* SnCuCo₂ [Fm3̄m]: SevenNet-0 (machine-learned potential) frequency of the lowest Γ-point optical mode (negative values denote imaginary frequencies) 134.0 cm⁻¹
* Fe5Pt4Ni [Pmmm]: PBEsol frequency of the lowest Γ-point optical mode (negative values denote imaginary frequencies) 43.36 cm⁻¹
* MgSbSe₃ [R3̄]: SevenNet-0+D3(BJ) (machine-learned potential) frequency of the lowest Γ-point optical mode (negative values denote imaginary frequencies) -37.66 cm⁻¹
* CoRh₅ [P3̄m1]: PBEsol frequency of the lowest Γ-point optical mode (negative values denote imaginary frequencies) 75.70 cm⁻¹